DFT results

- GaAlAs2 (space group P3m1): PET-MAD-S 1.6 (machine-learned potential) lowest zone-center optical phonon frequency (negative if imaginary) 55.12 cm-1
- monoclinic Ti2SiGe (space group P2/m, No. 10), -1.5% biaxial strain parallel to (001): GGA-PBE lowest zone-center optical phonon frequency (negative if imaginary) 88.77 cm-1
- trigonal Hg2STe (space group P3m1, No. 156), +0.5% biaxial strain parallel to (0001): Stillinger-Weber (force field) lowest zone-center optical phonon frequency (negative if imaginary) 45.10 cm-1
- cubic Gd2RuMnO6 (space group Fm-3m, No. 225): CHGNet 0.3.0 (machine-learned potential) lowest zone-center optical phonon frequency (negative if imaginary) -314.6 cm-1
- rhombohedral Sn3PtS8 (space group R-3m, No. 166), +1.6% biaxial strain parallel to (0001), zero out-of-plane strain: PET-OMAD-S (machine-learned potential) lowest zone-center optical phonon frequency (negative if imaginary) 59.28 cm-1
- ZrPtGe (space group F-43m): DFT-LDA lowest zone-center optical phonon frequency (negative if imaginary) 184.0 cm-1
- TaSe2, sheet, on the lattice of TaS2: GGA-PBE lowest zone-center optical phonon frequency (negative if imaginary) 133.8 cm-1
- Li2GaAlGe2 (space group R3m), +1.8% shear strain between [11-20] and [0001]: GGA-PBE lowest zone-center optical phonon frequency (negative if imaginary) 65.17 cm-1
- tetragonal hafnium oxide, -1.5% biaxial strain parallel to (001): GGA-PBEsol lowest zone-center optical phonon frequency (negative if imaginary) 111.6 cm-1, mean electronic dielectric constant ε∞ 5.128 [expt.: unstrained HfO2 (phase not stated): electronic permittivity 4 (refractive index squared)]
- trigonal Ag2PbAsI (space group P3m1, No. 156), +1.5% biaxial strain parallel to (0001), zero out-of-plane strain: MACE-MPA-0 (machine-learned potential) lowest zone-center optical phonon frequency (negative if imaginary) 16.26 cm-1
- hexagonal silica (SiO2) (space group P6_222, No. 180), +0.5% biaxial strain parallel to (0001): Tersoff (force field) lowest zone-center optical phonon frequency (negative if imaginary) -114.4 cm-1
- rhombohedral Cd2SeTe (space group R3m, No. 160): GGA-PBEsol lowest zone-center optical phonon frequency (negative if imaginary) 29.29 cm-1